DFT results

r²SCAN+rVV10 predicts that Ba2PdBi3 (space group Pmm2, #25) has a maximum ρλ over the transport axes of 49.5 ×10⁻¹⁶ Ω m².
r2SCAN predicts that Sr2NiCuN (space group P4/mmm, #123) has a Ni NQCC (absolute value) of 8.92 MHz, a highest Ni NQR frequency of 4.46 MHz, a principal component of the electric field gradient at the copper site of -1.70 ×10²¹ V/m², an asymmetry parameter η of the Cu EFG tensor of 0.00, a Cu NQCC (absolute value) of 9.02 MHz and a highest Cu NQR frequency of 4.51 MHz.
r²SCAN+U predicts that RbKUF6 (space group P-31c) has a per-atom electron population of the occupied Rb(4p) states of 6.0, an occupied Rb 4p band centre relative to the VBM of -10.32 eV, a per-atom electron population of the occupied K(3p) states of 6.0, an occupied K 3p band centre relative to the VBM of -13.13 eV, a per-atom electron population of the occupied U(6d) states of 1.1 and an occupied U 6d band centre relative to the VBM of -5.55 eV.
r2SCAN predicts that Ag5Au4Al2 (space group P2/m, #10) has a volume of 17.3 Å³ per atom.